[TM] Al11 Re4 [P1̄, triclinic], neutral Re-on-Al antisite (site 5 of 6), 30-atom supercell, Re-rich conditions (remark: doubtful: it includes the strain energy of another functional's geometry): energy of formation = 1.43 eV
[r2SCAN] Mg3 Pd1 Pt1 [Cmcm, orthorhombic]: electronic DOS in a window of about ±0.2 eV centered on the Fermi energy = 0.345 states/eV per atom
[r2SCAN] MnFe3Pt4Ni8 [Pmm2], Au substituting for Pt (site 2 of 4), 25% Au: electronic DOS in a window of about ±0.4 eV centered on the Fermi energy = 0.602 states/eV per atom, spin polarization ratio near the Fermi energy = -51.05 %, cell spin magnetic moment = 20.87 μ_B, maximum local spin moment = 3.807 μ_B
[HSE06] AgCl [R3m], (11-20) surface, 6.3 Å film: ionization potential (IP) = 7.45 eV; vs experimental value: AgCl (Fm-3m): ionisation energy 6 eV (photoemission threshold)
[HSE06] Ga1 In1 S1 Te1, Co substitutional on Ga in a sheet, site fraction 1/9: maximum local spin moment = 2.533 μ_B
[HISS] KTaO3 [Pm-3m]: computed width of the largest electronic gap close to E_F = 4.365 eV, computed energy gap between occupied and unoccupied states = 4.365 eV; vs experimental value: band gap 3.5 eV (n-type)
[HSE03] Hf4 N7 Ti3 [R3m, rhombohedral]: electronic DOS in a window of about ±0.4 eV centered on the Fermi energy = 0.320 states/eV per atom
[HSE06] LiBa5Nb4O15 [R-3m], neutral O vacancy (site 2 of 3), 25-atom cell: electronic DOS in a window of about ±0.4 eV centered on the Fermi energy = 0.163 states/eV per atom